Computed values

Crystal	Symmetry	Case	Theory	Remark	Result
V_O+2H complex in a-InGaZnO (In:Ga:Zn = 3:2:1)	-	mean of the values at the individual sites	HISS + transition-state theory with r2SCAN prefactors	a learned potential made the glass; not checked against measurements; in r2SCAN it would probably ionise first at some sites; a larger cell would probably lower r2SCAN's barrier at some sites	log10 of the lowest-barrier hop's rate per second (charge 0, from two H on metals to H2, at 100 °C) -6.9; log10 of the lowest-barrier hop's rate per second (charge 0, from two H on metals to H2, at 250 °C) -1.3; log10 of the lowest-barrier hop's rate per second (charge 0, from two H on metals to H2, at 400 °C) 1.9
an adatom of I on free-standing monolayer 2H-WSe2	-	-	DFT-HSE06	such sites, shapes and spins missed their lab check	height of the I atom above the sheet's outer atomic plane (charge 0) 2.98 Å; Bader charge of the I atom (charge 0) -0.20 e; net spin moment (charge -1) 0.0 μB; distance from the I atom to its nearest neighbour, Se (charge -1) 3.55 Å; height of the I atom above the sheet's outer atomic plane (charge -1) 3.02 Å; Bader charge of the I atom (charge -1) -0.71 e
CuAu-ordered GaAlAs2	P-4m2	Ta on Al's site, an ordered alloy	DFT-HSE06	-	zero phonon line (electron capture at charge +1) 1.02 eV; relaxation energy (electron capture at charge +1) 0.11 eV; emission peak if radiative (electron capture at charge +1) 0.91 eV; emission width at 300 K (electron capture at charge +1) 0.17 eV
reaction of NH2OH, via its O atom, with the HfO2 cluster model Hf(OH)3-OHf(OH)3 that breaks the Hf–O bond in aqueous solution	-	3 additional explicit water molecules, 1 M etchant, pathway in which the metal first binds the incoming group	B3LYP-D4/C-PCM	this method missed its lab check; the metal has fewer neighbors than in many solids, so may react far more easily than its film; the metal may hold too few waters; ωB97M-V's barriers on metals are below measured ones; forms with a further bridge, which can be much lower, were left out	Gibbs energy rise at 25 °C (between the two points that set ωB97M-V's barrier) 49.4 kJ/mol
V_O defect in amorphous In-Zn oxide, In/Zn = 2/1	-	sample average	HSE06 (relaxed in HSE06) + transition-state theory with r2SCAN prefactors	a learned potential made the glass; not checked against measurements	activation energy of the defect's diffusivity (charge +2, 100 to 400 °C) 1.13 eV
SiO2/Si(001) interface with a nearby oxygen vacancy	-	0.0 Å into the Si from interface 1, total charge 0, reaction: Si-Si + H2 → Si-H + H-Si	r2SCAN+rVV10	one path at one site in one model; the reactants have a lower arrangement; not checked against measurements	forward barrier 1.40 eV
surface reaction Al(CH3CH(CH2)CH3)Br(ads) → Al(CH3CH(CH2)CH3)(ads) + Br(ads) on Al3Sc(111) with Al/Sc termination	-	-	RPBE//rev-vdW-DF2	-	activation barrier from the adsorbed reactant 0.10 eV
amorphous In2O3	-	O atom (neighbours In at 2.02 Å (which has 5 O), In at 2.03 Å (6 O), In at 2.06 Å (5 O)), defect-free, quenched sample 2, 1 eV broadening, energy scale calibrated to ZnO's measured peak	r2SCAN with half a core hole	not checked against measurements; a learned potential made the glass	peak cross-section of the O K-edge absorption (1st of 3 peaks) 0.99 Mb; peak cross-section of the O K-edge absorption (2nd of 3 peaks) 0.93 Mb; peak cross-section of the O K-edge absorption (3rd of 3 peaks) 0.49 Mb
surface-fluorinated α-Al2O3(0001), 15.3 F nm⁻²	-	reaction Al(HCOO)3* → Al vacancy + Al(HCOO)3(g) at a top Al atom (originally bonded to 3 O and 3 F), periodic surface cell, 1.37 nm² in area	HSE06-D3(BJ)//r2SCAN+rVV10	not checked against measurements	desorption energy of the etch product 2.93 eV
CF3CO adsorbate on Rh(111)	-	-	rev-vdW-DF2	this method missed its lab check	formation energy (against H2O(g), CH4(g), HF(g) and H2(g)) 3.63 eV
reaction TaNCl* → TaN* + Cl* on N-terminated ε-TaN(10-11)	-	-	optB88-vdW//rev-vdW-DF2	the same calculation in rev-vdW-DF2 missed its lab check	activation barrier from the adsorbed reactant 0.46 eV
SiF4 adsorbed on TiN(111), with a full layer of O in the places of the next N	-	coverage 1.08 per nm², intact	rev-vdW-DF2	not checked against measurements; an idealized termination	adsorption energy (negative if bound) -0.23 eV
reaction CH* → C* + H* on Ni/Si-terminated NiSi(111) precovered with 7.8 Si per nm²	-	slab area 1.16 × 10⁻¹⁴ cm² per cell	RPBE//rev-vdW-DF2	the surface itself rearranges	activation barrier from the adsorbed reactant 2.12 eV; reverse activation barrier from the separately adsorbed products 1.50 eV
OH/H-terminated Si(100)-(2×1), one OH and one H per dimer, with the OH groups all on one side of the row	-	etch step (*Si)2(*SiH)Si(OH) + HF(g) + HF(g) → (*Si)(*SiH)SiF(OH) + *SiH + HF(g) (HF breaking the Si-Si back bond, with a second HF as the proton's relay), periodic surface cell, 1.18 nm² in area	r2SCAN+rVV10	not checked against measurements	co-adsorption energy of both molecules before reaction (negative if bound) -1.49 eV; reaction energy (from the separated reactants to the separated products) -0.99 eV; reaction energy (from the separated reactants to the adsorbed products, before desorption) -1.29 eV; desorption energy of the gaseous product 0.30 eV
Si substituting for Co at the Σ9 (221)[1-10] symmetric tilt grain boundary in fluorite CoSi2	-	interface area per antisite atom A = 1.27 nm²	RPBE	not checked against measurements	segregation energy from a substitutional site in bulk CoSi2 (negative if bound) (most stable site) -0.21 eV
amorphous Si3N4 with surface densities of 4.3 NH2 and 4.3 NH per nm²	-	reaction N-H* + HfCp(NMe2)3 → N-Hf(C5H5)(NMe2)2* + HNMe2 (HfCp(NMe2)3 = (cyclopentadienyl)tris(dimethylamido)hafnium) at a full inhibitor layer of benzotriazole (bound by benzotriazole + NH2* → C6H4N3* + NH3; 3.4 per nm²), less one molecule per cell,, 10 Pa gas pressure, 1.16 nm² cell	transition-state theory on r2SCAN+rVV10	not checked against measurements; its edge-sharing tetrahedra may be unusually reactive; one patch of a glass that a learned potential made; the slab has a lower form; with estimated vibrations	log10 of the net rate per site in s⁻¹, ignoring competing reactions (150 °C) -15.9; log10 of the net rate per site in s⁻¹, ignoring competing reactions (250 °C) -14.1; log10 of the net rate per site in s⁻¹, ignoring competing reactions (350 °C) -12.8
O3 on an otherwise clean Al(111) surface	-	adsorbed without dissociation, 0.91/nm²	r2SCAN+rVV10	a lower site may have been missed; at best metastable, as a reacted form is lower in r2SCAN+rVV10	work function change on adsorption 0.46 eV
Hf2Si2O5N2 in non-crystalline form	-	reaction Si-N + NH3 → Si-NH2 + H-N of one molecule with one Si-N bond, at the bond with the most stable TS found	PBE0-D3(BJ) on r2SCAN+rVV10 geometries	barely checked against measurements; a learned potential made the glass; probably about 0.2 eV too low, to judge by coupled cluster on molecules; the search is unsure in glasses with a metal; a higher saddle may lie on the way; includes the molecule's move from another atom, where it may react more easily	activation barrier (from the molecule's lowest state beside the bond) 0.28 eV
zinc-blende SiGe	F-43m	interstitial H next to interstitial H, an ordered alloy, charge 0, C2v symmetry	RPBE at r2SCAN's lattice	-	bond length H-H (at the defect, 64-site cell, one k-point) 0.773 Å
Zn at the bcc Mo Σ19 (116)[1-10] symmetric tilt boundary	-	areal solute density 1/0.61 nm⁻²	DFT-r2SCAN	not checked against measurements	free-surface segregation energy from a substitutional site in bulk Mo (negative if bound) (solute at its most stable site on either fracture surface) -1.84 eV
Cu2O(100) surface bearing 5.6 bridging OH groups per nm², representing the native oxide of copper	-	reaction O-H* + Hf(NEtMe)4 → O-Hf(NEtMe)3* + HNEtMe (Hf(NEtMe)4 = tetrakis(ethylmethylamido)hafnium), 10 Pa gas pressure, 1.43 nm² cell	transition-state theory on optB88-vdW//r2SCAN+rVV10	r2SCAN+rVV10 missed its lab check on sticking probabilities; an upper limit; no saddle was found	log10 of the net rate per site in s⁻¹, ignoring competing reactions (150 °C) 4.1; log10 of the net rate per site in s⁻¹, ignoring competing reactions (250 °C) 4.1; log10 of the net rate per site in s⁻¹, ignoring competing reactions (350 °C) 4.0; log10 of the net rate per site in s⁻¹, ignoring competing reactions (450 °C) 4.0
hydrogenated amorphous silicon carbon nitride (SiCN:H) with 39 at.% H (model composition Si36N22C28H54)	-	reaction Si-CH3 + CH3OH → Si-OCH3 + CH4 of one molecule with one Si-CH3 bond, lowest-lying among such bonds considered	rev-vdW-DF2 on r2SCAN+rVV10 geometries	the same calculation in r2SCAN+rVV10 missed its lab check on reaction energies; the glass is a bond-switching model	reaction energy (from the free gas and the empty glass, with the by-product removed to the gas, negative if favourable) -1.46 eV
elementary step CNH2* → NH2* + C* on HfN(100) with mixed Hf/N termination	-	-	optB88-vdW//rev-vdW-DF2	the same calculation in rev-vdW-DF2 missed its lab check; the program warned about an electronic state	activation barrier from the adsorbed reactant 0.47 eV
interstitial Cd in amorphous Al2O3	-	+2 charge state, average over supercells	DFT-r2SCAN	a learned potential made the glass	Bader charge of Cd (at the transition state of migration) 1.23 e; net spin moment (at the transition state of migration) 0 μB; distance from Cd to its nearest atom (at the transition state of migration) 2.04 Å; strain energy of the glass (at the transition state of migration) 4.31 eV